DFT results

Ti3AgAl4 [P2/m], neutral Ag vacancy, 32-atom cell, from the pure elements; HSE06 (remark: doubtful: it includes the strain energy of another functional's geometry); formation energy E$_{f}$: 0.78 eV
ordered PdIn$_{0.75}$Al$_{0.25}$ [P4/mmm, no. 123], neutral antisite Pd on the Al sublattice (PdAl), 32-atom supercell, referenced to the pure elements; N12 (remark: doubtful: it includes the strain energy of another functional's geometry); formation energy E$_{f}$: 1.11 eV
Pt2Au, (0001) film, about 14 Å thick ({111} on the underlying cubic axes); HSE06; density of electronic states g(E) within roughly 0.2 eV on either side of the Fermi level: 0.707 states/eV per atom
copper indium selenide (Cu$_{3}$InSe$_{4}$) [I$\bar{4}$2m, no. 121]; GGA-PBEsol; C33: 82.00 GPa; C44: 23.03 GPa; Hill-averaged Poisson ratio: 0.395; polycrystalline P-wave velocity: 3.970 km/s; transverse sound velocity v$_{t}$ of the polycrystalline aggregate: 1.651 km/s; elastic Debye temperature θ$_{D}$: 199.3 K
HgCu$_{2}$Br$_{3}$I [P1, no. 1], neutral antisite Br on the I sublattice (BrI), 35-atom supercell, referenced to the pure elements; r²SCAN; formation energy E$_{f}$: -0.18 eV
intermetallic RhPt$_{2}$Zn [R$\bar{3}$m, no. 166]; GGA-PBEsol; C12: 177.2 GPa; C13: 166.0 GPa; C33: 405.5 GPa; C44: 73.27 GPa; highest spin moment of any atom: 0.318 Bohr magnetons; Hill-averaged Poisson ratio: 0.336
intermetallic TiNb$_{2}$Mo$_{3}$ [Cmm2, no. 35], neutral Nb vacancy (VNb) (next to 10 Nb and 4 Ti), 24-atom simulation cell; r²SCAN; mean radial shift ⟨Δr⟩ of the defect's first neighbours (negative if inward): -0.026 Å; largest displacement magnitude among host-lattice atoms: 0.236 Å
AgLiCs$_{2}$Br$_{3}$Cl [P4mm, no. 99]; r²SCAN; harmonic mean of the directional hole effective masses: 1.092 m_0; median photon energy hν for optical transitions: 9.105 eV
Ge$_{14}$SbSe$_{20}$ [R$\bar{3}$, no. 148]; LDA; density of electronic states g(E) within roughly 0.4 eV on either side of the Fermi level: 0.478 states/eV per atom
ordered Cd$_{0.375}$Zn$_{0.625}$S$_{0.25}$Te$_{0.75}$ [Cm, no. 8], Au-for-Cd substitution (AuCd) (next to 1 S and 3 Te), on 1 of 6 sublattice sites; GGA-PBEsol; calculated E$_{LUMO}$ − E$_{HOMO}$: 0.000 eV
V4CuTe8 [F-43m], (001) surface, 5.4 Å film; r²SCAN; work function φ: 5.01 eV
ordered Cs$_{0.5}$Rb$_{0.5}$Te$_{0.5}$Se$_{0.5}$ [P3m1, no. 156], neutral antisite Se on the Te sublattice (SeTe), 36-atom supercell, referenced to the pure elements; AM05 (remark: doubtful: it includes the strain energy of another functional's geometry); formation energy E$_{f}$: -0.21 eV
Li2MgCoN2 [R3m]; SOGGA (remark: not the ground state); mean atomic volume: 9.2 Å^3/atom
Ga2O3 [Pbcn], (010) surface, 10.0 Å film; r²SCAN; surface energy γ: 1.75 J/m2
zirconium titanium palladium telluride (Zr$_{2}$TiPdTe$_{8}$), neutral antisite Ti on the Zr sublattice (TiZr) (site 1 of 2) in a sheet, 36-atom simulation cell; r2SCAN+D3(BJ); work function φ: 4.79 eV
CrB-type TaB, Ag-for-Ta substitution (AgTa), on 1 of 14 sublattice sites; r²SCAN; unit-cell parameter a: 3.299 Å; lattice constant b: 8.720 Å; lattice constant c: 3.144 Å; average distance from the impurity site to the 7 nearest atoms: 2.504 Å; relative change in volume per atom: 0.434 %
ferroelectric TaLiO$_{3}$, Ba-for-Ta substitution (BaTa), on 1 of 8 sublattice sites; LDA (remark: doubtful: it includes the strain energy of another functional's geometry); substitutional energy: 10.59 eV
barium cadmium phosphide (Ba$_{2}$CdP$_{2}$) [Cmc2$_{1}$, no. 36], (110) facet, film 12.9 angstroms in thickness; r²SCAN; average nearest-neighbor distance: 2.799 Å; slab thickness d between the centres of the outermost atoms: 12.73 Å; smallest interatomic separation: 2.556 Å
intermetallic Ca$_{3}$Pt$_{4}$Ga$_{4}$ [I$\bar{4}$2m, no. 121], neutral Ca vacancy (VCa) (site 1 of 2), 33-atom simulation cell; vdW-DF; density of electronic states g(E) within roughly 0.4 eV on either side of the Fermi level: 0.393 states/eV per atom
calcium aluminum telluride (CaAl$_{2}$Te$_{4}$) [I422, no. 97], (100) facet, film 8.0 angstroms in thickness; mTASK; ionization potential: 6.09 eV
chalcopyrite ZnSiP$_{2}$ [I$\bar{4}$2d, no. 122], W-for-Si substitution (WSi), on 1 of 8 sublattice sites; r²SCAN; M$_{tot}$ per cell: 1.996 Bohr magnetons; highest spin moment of any atom: 1.249 Bohr magnetons
intermetallic TiV$_{3}$(001) surface [Cmcm, no. 63], film 6.3 angstroms in thickness; r²SCAN; surface energy γ: 2.36 J/m2
intermetallic Ag$_{3}$CuAl$_{2}$ [P3m1, no. 156], Zn-for-Al substitution (ZnAl) (site 2 of 2), on 1 of 8 sublattice sites; r2SCAN+SOC; density of electronic states g(E) within roughly 0.4 eV on either side of the Fermi level: 0.254 states/eV per atom
intermetallic La$_{2}$RhBi$_{4}$ [P$\bar{4}$m2, no. 115], neutral Bi vacancy (VBi) (site 1 of 3), 28-atom supercell, referenced to the pure elements; r²SCAN; formation energy E$_{f}$: 0.94 eV